{"formula": "O-deficient site (V_O) with 2 F added, close to the a-HfO₂/a-In₃GaZn₂O₈ interface", "case": "depth in a-HfO₂ = 0.0 Å, relative to interface 2", "xc": "r2SCAN", "remark": "one site in one model; includes a wider rearrangement of the stack; a lower structure may be missing; not checked against measurements", "energy gained by binding 2 separate interstitial F atoms from 5.7 Å into a-HfO₂ (positive if bound), E_F at the top of the a-In₃GaZn₂O₈ valence band [eV]": 1.29}